PaSc3Ru3 (R3m, rhombohedral), gap: HSE06
functional: Meep, on r²SCAN
mask ΔBF between two pitches: 10.7 nm
dense-line contrast of the mask: 92.0 %